Simulation summary

According to HSE06, germanium on the indium site (Ge_{In}) (site 2 of 4) in tetragonal In7P5As2 (space group I-4m2, tetragonal) (1 out of 14) (remark: doubtful: it includes the strain energy of another functional's geometry) has an energy of substitution of 1.51 eV.
At the r²SCAN level, tetragonal La4Ag2O (space group I4/mmm, tetragonal) shows an a of 5.029 Å, a lattice parameter c of 15.26 Å, a density of 6.775 g/cc, a mean nearest-neighbor separation of 2.700 Å and a shortest nearest-neighbor distance of 2.514 Å.